We ran DFT (r2SCAN) on a neutral Y vacancy (V(Y)) in YNi4In (F-43m) (pure-element reservoirs, 24-atom supercell) and found that its energy of formation is 2.89 eV.

We ran DFT-PBEsol on a (001) film of Fe3Co4 (about 10 Å thick ({100} on the underlying cubic axes)) and found that its a-axis length is 2.792 angstrom, its mean nearest-neighbour (NN) spacing is 2.366 angstrom and its distance between the outermost atomic planes is 8.164 angstrom.

We ran hybrid DFT (HSE06) on a Fe-on-Mo substitution (Fe(Mo)) in A15 Mo3Al (16.7% Fe doping) and found that its electronic DOS in a window of about ±0.4 eV centered on the Fermi energy is 0.428 states/eV per atom.

We ran hybrid DFT (HSE06) on Lu2ZrO5 (Cmcm) and found that its calculated band gap is 5.77 eV.

We ran DFT (LDA) on RuPdAs(110) (F-43m) (12.1 Å thin film) and found that its electronic DOS in a window of about ±0.2 eV centered on the Fermi energy is 0.700 states/eV per atom.

We ran HSE06+D3 on an ultrathin sheet of Hf2PtSe4Te2 (Cm) (2L) (remark: doubtful) and found that its electron affinity is 4.44 eV.

We ran rigid-ion Morse (force field) on BaSrMgSi2O7 (P21) and found that its V/N is 15.1 Å3/atom.

When a Sb-on-Te substitution (Sb(Te)) (site 1 of 3) in MgCdSTe (P3m1) (1-in-12 replacement) is calculated with optPBE-vdW (remark: doubtful: the moment doesn't fit the electron count, so bands are partly filled on this k-mesh), the cell spin magnetic moment is 0.556 μB and the largest atomic spin magnetic moment is 0.120 μB.